DFT results

r2SCAN meta-GGA predicts that F$_{12}$K$_{4}$MgMn$_{3}$ in Im-3m has a magnetic moment per atom of 0.25 μB/atom.